r²SCAN+D3(BJ)+SOC gives TaNb2Hg6In3 (Cmmm) a DOS within ~0.4 eV of EF of 0.542 states/eV per atom.
MS-PBEl predicts that A15 W3Si (Pm-3n, no. 223) has a DOS within ~0.4 eV of EF of 0.416 states/eV per atom.
DFT-LDA gives Sr8Co3Ru (Pm-3m, no. 221) (cell parameters taken from Sr8RuIr3) a DOS within ~0.4 eV of EF of 1.757 states/eV per atom, a spin polarisation near the Fermi level of -41.08 % and a maximum spin magnetic moment on a single atom of 0.557 μ_B.
r2SCAN meta-GGA predicts that TiSi (titanium monosilicide) (Fm-3m, no. 225) has a DOS within ~0.4 eV of EF of 0.306 states/eV per atom and a highest phonon frequency at q = 0 for the cell used in the calculation of 399.4 cm^-1.